First-principles data

Crystal  Space group  Theory  Remark  Result
Ta5ZrC3  P3m1, No. 156  MACE-MPA-0 (machine-learned potential)  doubtful: the cell is unstable against strain in DFT  elastic stiffness constant C44 62.25 GPa; νH 0.329; longitudinal wave speed cL in a polycrystal 5.267 km/s; vt (polycrystal) 2.660 km/s; Debye temperature derived from elastic moduli 366.6 K
PbHg2ZnS4  I-42m, No. 121  PET-OMAD-S (machine-learned potential)  -  elastic stiffness constant C44 11.82 GPa; νH 0.449; longitudinal wave speed cL in a polycrystal 3.041 km/s; vt (polycrystal) 0.925 km/s; Debye temperature derived from elastic moduli 106.7 K
NaGeSb  P3m1, No. 156  WC  -  elastic stiffness constant C44 12.78 GPa; νH 0.251; longitudinal wave speed cL in a polycrystal 3.541 km/s; vt (polycrystal) 2.040 km/s; Debye temperature derived from elastic moduli 222.4 K
LaYAuPd  F-43m, No. 216  PBEsol  -  elastic stiffness constant C44 12.99 GPa; direction-averaged Drude plasma frequency 5.079 eV; direction-averaged ρλ 9.977 10⁻¹⁶ Ω m²; νH 0.417; longitudinal wave speed cL in a polycrystal 3.330 km/s; vt (polycrystal) 1.257 km/s
Sn4Pb  I4/m  PET-OMat-S (machine-learned potential)  -  elastic stiffness constant C44 7.09 GPa; νH 0.439; longitudinal wave speed cL in a polycrystal 2.465 km/s; vt (polycrystal) 0.813 km/s; Debye temperature derived from elastic moduli 89.68 K
PtPdGe4  P4/mmm, No. 123  PET-OMAD-S (machine-learned potential)  -  elastic stiffness constant C44 5.24 GPa; νH 0.471; longitudinal wave speed cL in a polycrystal 3.703 km/s; vt (polycrystal) 0.868 km/s; Debye temperature derived from elastic moduli 112.9 K
SrZnO2  R-3m, No. 166  SevenNet-0 (machine-learned potential)  -  elastic stiffness constant C44 5.43 GPa; νH 0.371
Al5PAsSb3  R3m, No. 160  PET-OMat-S (machine-learned potential)  -  elastic stiffness constant C44 28.06 GPa; νH 0.262; empirically predicted hardness HV 4.764 GPa; longitudinal wave speed cL in a polycrystal 5.110 km/s; vt (polycrystal) 2.902 km/s; Debye temperature derived from elastic moduli 320.7 K
CaIrCoSi2  I-4m2  PET-OMat-S (machine-learned potential)  -  elastic stiffness constant C44 81.27 GPa; νH 0.236; longitudinal wave speed cL in a polycrystal 5.716 km/s; vt (polycrystal) 3.360 km/s; Debye temperature derived from elastic moduli 439.5 K
Hf3SSe5  P31m, No. 157  PET-OMAD-S+D3(BJ) (machine-learned potential)  -  elastic stiffness constant C44 23.89 GPa; Γ-point frequency of the computational cell's topmost phonon branch 295.4 cm^-1; νH 0.200
BaAl2S4  I422, No. 97  MACE-MPA-0+D3(BJ) (machine-learned potential)  -  elastic stiffness constant C44 25.45 GPa; νH 0.264; longitudinal wave speed cL in a polycrystal 5.007 km/s; vt (polycrystal) 2.837 km/s; Debye temperature derived from elastic moduli 321.8 K
MgHgZn2Te4  R3m, No. 160  PET-OMat-S (machine-learned potential)  -  elastic stiffness constant C44 13.79 GPa; νH 0.311; longitudinal wave speed cL in a polycrystal 3.251 km/s; vt (polycrystal) 1.702 km/s; Debye temperature derived from elastic moduli 177.5 K
VMoPd  P4/nmm, No. 129  PET-OMAD-S (machine-learned potential)  -  elastic stiffness constant C44 75.63 GPa; νH 0.354; longitudinal wave speed cL in a polycrystal 5.625 km/s; vt (polycrystal) 2.673 km/s; Debye temperature derived from elastic moduli 368.8 K
SrAgSeCl  P4/nmm, No. 129  PET-OMAD-S (machine-learned potential)  -  elastic stiffness constant C44 21.14 GPa; νH 0.312; longitudinal wave speed cL in a polycrystal 3.526 km/s; vt (polycrystal) 1.845 km/s; Debye temperature derived from elastic moduli 215.7 K
Na2LiSb  F-43m, No. 216  optB88-vdW  -  elastic stiffness constant C44 20.35 GPa; νH 0.278; longitudinal wave speed cL in a polycrystal 3.739 km/s; vt (polycrystal) 2.074 km/s; Debye temperature derived from elastic moduli 241.8 K
KScC2O6  R-3, No. 148  SevenNet-0 (machine-learned potential)  -  elastic stiffness constant C44 11.35 GPa; νH 0.287; longitudinal wave speed cL in a polycrystal 5.242 km/s; vt (polycrystal) 2.863 km/s; Debye temperature derived from elastic moduli 399.8 K
CdZn3S3Te  P3m1, No. 156  PET-OMAD-S+D3(BJ) (machine-learned potential)  -  elastic stiffness constant C44 17.92 GPa; νH 0.353; longitudinal wave speed cL in a polycrystal 4.305 km/s; vt (polycrystal) 2.051 km/s; Debye temperature derived from elastic moduli 246.5 K
Pt2CuGa2  P-3m1, No. 164  PET-OMat-S (machine-learned potential)  -  elastic stiffness constant C44 38.14 GPa; νH 0.389; longitudinal wave speed cL in a polycrystal 3.864 km/s; vt (polycrystal) 1.650 km/s; Debye temperature derived from elastic moduli 218.9 K
MoHf2C3  P3m1  PET-OMat-S (machine-learned potential)  -  elastic stiffness constant C44 36.54 GPa; νH 0.394; longitudinal wave speed cL in a polycrystal 4.960 km/s; vt (polycrystal) 2.078 km/s; Debye temperature derived from elastic moduli 284.9 K
In6N2P3As  P3m1, No. 156  PBEsol  -  elastic stiffness constant C44 25.27 GPa; νH 0.327; empirically predicted hardness HV 4.379 GPa; longitudinal wave speed cL in a polycrystal 4.535 km/s; vt (polycrystal) 2.298 km/s; Debye temperature derived from elastic moduli 272.5 K
LaCuGa2  R-3m, No. 166  PET-OMAD-S (machine-learned potential)  -  elastic stiffness constant C44 43.30 GPa; νH 0.292; longitudinal wave speed cL in a polycrystal 4.120 km/s; vt (polycrystal) 2.233 km/s; Debye temperature derived from elastic moduli 273.3 K
Cd2SPo  I-42d, No. 122  PET-MAD-S 1.6 (machine-learned potential)  -  elastic stiffness constant C44 19.12 GPa; νH 0.365; longitudinal wave speed cL in a polycrystal 3.193 km/s; vt (polycrystal) 1.471 km/s; Debye temperature derived from elastic moduli 157.0 K
Ba3Lu4O9  R32, No. 155  SevenNet-l3i5 (machine-learned potential)  -  elastic stiffness constant C44 43.11 GPa; νH 0.277; longitudinal wave speed cL in a polycrystal 4.785 km/s; vt (polycrystal) 2.657 km/s; Debye temperature derived from elastic moduli 346.8 K
MnRh2Al3  P4/mmm  r2SCAN  doubtful  elastic stiffness constant C44 127.5 GPa; νH 0.235; longitudinal wave speed cL in a polycrystal 6.395 km/s; vt (polycrystal) 3.765 km/s; Debye temperature derived from elastic moduli 523.6 K
CaAuAs  P63mc, No. 186  PBEsol  -  elastic stiffness constant C44 28.31 GPa; νH 0.280; longitudinal wave speed cL in a polycrystal 3.693 km/s; vt (polycrystal) 2.043 km/s; Debye temperature derived from elastic moduli 242.9 K
Sc2MnIr2Sn  P-3m1, No. 164  MACE-MPA-0 (machine-learned potential)  -  elastic stiffness constant C44 35.70 GPa; νH 0.331; longitudinal wave speed cL in a polycrystal 4.087 km/s; vt (polycrystal) 2.054 km/s; Debye temperature derived from elastic moduli 266.3 K
Ti2AlSi  P4/mmm, No. 123  MACE-MPA-0 (machine-learned potential)  -  elastic stiffness constant C44 104.1 GPa; νH 0.298; longitudinal wave speed cL in a polycrystal 7.351 km/s; vt (polycrystal) 3.942 km/s; Debye temperature derived from elastic moduli 530.8 K
V6WO12  R-3, No. 148  PET-OMat-S (machine-learned potential)  -  elastic stiffness constant C44 83.11 GPa; νH 0.316; longitudinal wave speed cL in a polycrystal 7.134 km/s; vt (polycrystal) 3.698 km/s; Debye temperature derived from elastic moduli 558.0 K
Ga4BAs4Sb  R3m, No. 160  SevenNet-0 (machine-learned potential)  -  elastic stiffness constant C44 18.52 GPa; νH 0.330; empirically predicted hardness HV 3.405 GPa; longitudinal wave speed cL in a polycrystal 4.112 km/s; vt (polycrystal) 2.071 km/s; Debye temperature derived from elastic moduli 245.1 K
HfNbP  P-62m, No. 189  PET-MAD-S 1.6 (machine-learned potential)  -  elastic stiffness constant C44 105.0 GPa; νH 0.268; longitudinal wave speed cL in a polycrystal 5.388 km/s; vt (polycrystal) 3.035 km/s; Debye temperature derived from elastic moduli 393.2 K
In2Au3Sb5  R3m  PET-MAD-S 1.6 (machine-learned potential)  -  elastic stiffness constant C44 5.49 GPa; νH 0.443; longitudinal wave speed cL in a polycrystal 2.900 km/s; vt (polycrystal) 0.931 km/s; Debye temperature derived from elastic moduli 100.3 K
Au2CdSiTe4  I-42m, No. 121  PBEsol  -  elastic stiffness constant C44 23.56 GPa; Γ-point frequency of the computational cell's topmost phonon branch 326.8 cm^-1; νH 0.364; longitudinal wave speed cL in a polycrystal 3.258 km/s; vt (polycrystal) 1.504 km/s; Debye temperature derived from elastic moduli 162.1 K